Calculations on the isolated neutral Ne–Sc diatomic system (lowest unrestricted SCF solution located) with scalar-relativistic CCSD(T) (remark: unlike r2SCAN's) yield a N↑ − N↓ at 0.8 Å separation of 1. With scalar-relativistic r2SCAN, we obtain for the isolated neutral Fe–Y diatomic system (lowest unrestricted SCF solution located) (remark: spin-contaminated, so the true ground state's may differ) a N↑ − N↓ at 1.8 Å separation of 1 and a N↑ − N↓ at 2 Å separation of 1. Calculations on the isolated neutral V–Ir diatomic system (lowest unrestricted SCF solution located) with scalar-relativistic r2SCAN yield a N↑ − N↓ at 0.7 Å separation of 2, a N↑ − N↓ at 0.8 Å separation of 2, a N↑ − N↓ at 0.9 Å separation of 2, a N↑ − N↓ at 1 Å separation of 2, a N↑ − N↓ at 1.1 Å separation of 2 and a N↑ − N↓ at 1.2 Å separation of 2. Calculations on an isolated pair of neutral Sr and Pd atoms (lowest electronic state found, spin-unrestricted) with scalar-relativistic Hartree-Fock (remark: unlike r2SCAN's) yield a N↑ − N↓ at 0.35 Å separation of 2, a N↑ − N↓ at 0.5 Å separation of 2 and a N↑ − N↓ at 0.7 Å separation of 0.00. Calculations on the isolated neutral Co–Sn diatomic system (lowest unrestricted SCF solution located) with scalar-relativistic ωB97M-V (remark: unlike r2SCAN's) yield a N↑ − N↓ at 0.5 Å separation of 1, a N↑ − N↓ at 0.7 Å separation of 1 and a N↑ − N↓ at 1.2 Å separation of 3. Calculations on the isolated neutral N–Ca diatomic system (lowest unrestricted SCF solution located) with scalar-relativistic ωB97M-V (remark: unlike r2SCAN's) yield a N↑ − N↓ at 0.15 Å separation of 1, a N↑ − N↓ at 0.2 Å separation of 1 and a N↑ − N↓ at 0.25 Å separation of 1. Calculations on the isolated neutral V–Au diatomic system (lowest unrestricted SCF solution located) with scalar-relativistic r2SCAN yield a N↑ − N↓ at 0.7 Å separation of 4, a N↑ − N↓ at 0.8 Å separation of 4, a N↑ − N↓ at 0.9 Å separation of 4, a N↑ − N↓ at 1 Å separation of 4, a N↑ − N↓ at 1.1 Å separation of 4 and a N↑ − N↓ at 1.2 Å separation of 4. With scalar-relativistic r2SCAN, we obtain for the isolated neutral Si–Ge diatomic system (lowest unrestricted SCF solution located) a N↑ − N↓ at 1.1 Å separation of 0.00, a N↑ − N↓ at 1.2 Å separation of 0.00, a N↑ − N↓ at 1.3 Å separation of 0.00, a N↑ − N↓ at 1.4 Å separation of 0.00, a N↑ − N↓ at 1.5 Å separation of 0.00 and a N↑ − N↓ at 1.6 Å separation of 0.00.